Simulation summary

pristine W(110), reaction Hf(NMe2)4 → C8H23HfN4* + H* (by C-H scission; Hf(NMe2)4 = tetrakis(dimethylamido)hafnium) at a full inhibitor layer of acetone (bound by acetone → C3H5O* + ½ H2; 4.7 per nm²), less one molecule per cell,, 1.48 nm² cell, gas at 10 Pa; transition-state theory on r2SCAN+rVV10 (remark: not checked against measurements; with estimated vibrations); Arrhenius activation energy of the reaction from the adsorbed state (250 °C) 0.59 eV; log10 of the prefactor of the reaction from the adsorbed state in s⁻¹ (250 °C) 8.5; log10 of the rate constant of the reaction from the adsorbed state in s⁻¹ (250 °C) 2.8; log10 of the reverse rate constant in s⁻¹ (250 °C) 6.6; log10 of the reaction probability per collision (250 °C) -8.2
pristine Ru(10-10), reaction MoO2Cl2 → MoO2Cl* + Cl* at a full inhibitor layer of (dimethylamino)trimethylsilane (bound by SiMe3(NMe2) → SiC5H14N* + ½ H2; 2.2 per nm²), 0.92 nm² cell, gas at 10 Pa; transition-state theory on rev-vdW-DF2//r2SCAN+rVV10 (remark: not checked against measurements; its electronic state is in doubt; r2SCAN+rVV10's magnetism here may be an artefact; with estimated vibrations); Arrhenius activation energy of the reaction from the adsorbed state (400 °C) 0.28 eV; log10 of the rate constant of the reaction from the adsorbed state in s⁻¹ (400 °C) 11.2; log10 of the reverse rate constant in s⁻¹ (400 °C) 10.7; log10 of the forward rate per site in s⁻¹, ignoring the reverse reaction (400 °C) 4.2
amorphous HfO2 with 6.7 OH/nm² after O-H* + Ru(cymene)(chd) → O-Ru(cymene)(chd·H)*, reaction Ru(cymene)(chd·H)* + H2 → RuH(cymene)* + chd·H2, 1.19 nm² cell, gas at 10 Pa; transition-state theory on ωB97M-V//r2SCAN+rVV10 (remark: not checked against measurements; a lower path may exist; an unconfirmed saddle; one patch of a glass that a learned potential made; with estimated vibrations); Arrhenius activation energy of the reaction from the adsorbed state (250 °C) 1.47 eV; log10 of the rate constant of the reaction from the adsorbed state in s⁻¹ (250 °C) -1.6; log10 of the reaction probability per collision (250 °C) -15.3
a-SiO2 with a surface OH coverage of 4.1 per nm², reaction O-H* + Y(MeCp)3 → O-Y(MeCp)2* + MeCpH (Y(MeCp)3 = tris(methylcyclopentadienyl)yttrium) at a full inhibitor layer of (dimethylamino)trimethylsilane (bound by SiMe3(NMe2) + H* → SiC3H9* + C2H7N; 2.8 per nm²), less one molecule per cell,, 1.45 nm² cell, gas at 10 Pa; transition-state theory on rev-vdW-DF2//r2SCAN+rVV10 (remark: not checked against measurements; one patch of a glass that a learned potential made; the slab has a lower form; with estimated vibrations); Arrhenius activation energy of the reaction from the adsorbed state (250 °C) 0.86 eV; log10 of the rate constant of the reaction from the adsorbed state in s⁻¹ (250 °C) 2.8; log10 of the reverse rate constant in s⁻¹ (250 °C) 5.8; log10 of the reaction probability per collision (250 °C) -8.2
pristine Mo(110), reaction [C6H12BO2]* + MoCl5 → Cl* + [C6H12BO2]MoCl4* at a full inhibitor layer of pinacolborane (bound by HBpin → BC6H12O2* + ½ H2; 2.6 per nm²), 1.54 nm² cell, gas at 10 Pa; transition-state theory on rev-vdW-DF2//r2SCAN+rVV10 (remark: not checked against measurements; each molecule is taken to wait as the bound ion; from a constrained structure, not a true saddle; the adsorbed precursor is ionized, so this holds only at about one per cell; the top is only an upper limit; the top may be a constrained point on the way into the layer; with estimated vibrations); Arrhenius activation energy of the reaction from the adsorbed state (400 °C) 1.43 eV; log10 of the rate constant of the reaction from the adsorbed state in s⁻¹ (400 °C) 1.7
bare Cu(111), reaction Ta(NtBu)(NMe2)3 → C10H26N4Ta* + H* (by C-H scission; Ta(NtBu)(NMe2)3 = (tert-butylimido)tris(dimethylamido)tantalum), 1.48 nm² cell, gas at 10 Pa; transition-state theory on optB88-vdW//r2SCAN+rVV10 (remark: r2SCAN+rVV10 missed its lab check on sticking probabilities); Arrhenius activation energy of the reaction from the adsorbed state (250 °C) 0.86 eV; log10 of the rate constant of the reaction from the adsorbed state in s⁻¹ (250 °C) 5.8; log10 of the reverse rate constant in s⁻¹ (250 °C) 9.9; log10 of the reaction probability per collision (250 °C) -2.2
clean (100) surface of TiN, reaction [C8H17O3P]H* + MoCl5 → [C8H17O3P]MoCl4* + HCl at a full inhibitor layer of octylphosphonic acid (bound by OctPO3H2 → PC8H18O3* + ½ H2; 5.0 per nm²), less one molecule per cell,, 1.78 nm² cell, gas at 10 Pa; transition-state theory on optB88-vdW//r2SCAN+rVV10 (remark: not checked against measurements; an unconfirmed saddle; each molecule is taken to wait as the bound ion; the adsorbed precursor is ionized, so this holds only at about one per cell; with estimated vibrations); Arrhenius activation energy of the reaction from the adsorbed state (400 °C) 1.68 eV; log10 of the rate constant of the reaction from the adsorbed state in s⁻¹ (400 °C) -1.8
OH- and NH-terminated β-Si3N4(0001) (6.0 OH/nm², 6.0 NH/nm²), reaction O-H* + Mo(PhEt)2 → O-Mo(PhEt)(PhEt·H)* (Mo(PhEt)2 = bis(ethylbenzene)molybdenum), 1.50 nm² cell, gas at 10 Pa; transition-state theory on ωB97M-V//r2SCAN+rVV10 (remark: r2SCAN+rVV10 missed its lab check on sticking probabilities; a lower path may exist; the slab has a lower form); Arrhenius activation energy of the reaction from the adsorbed state (250 °C) 1.65 eV; log10 of the rate constant of the reaction from the adsorbed state in s⁻¹ (250 °C) -3.1; log10 of the reverse rate constant in s⁻¹ (250 °C) 4.0; log10 of the forward rate per site in s⁻¹, ignoring the reverse reaction (250 °C) -8.4